Computed values

formula & case & functional & ionization potential [eV] & lab value \\
\hline
wurtzite magnesium oxide & (11$\bar{2}$0)-oriented surface, 9.9 Å thick & GGA-PBEsol & 5.70 & MgO (Fm-3m): ionisation energy = 9.1 eV (UPS) \\